Calculated properties

Q: What does DFT (r2SCAN) give for a neutral B vacancy in YB6 (Pm-3m) (28-atom cell)?
A: The mean outward relaxation of the nearest neighbours around the defect is -0.059 Å and the maximum host-atom displacement is 0.106 Å.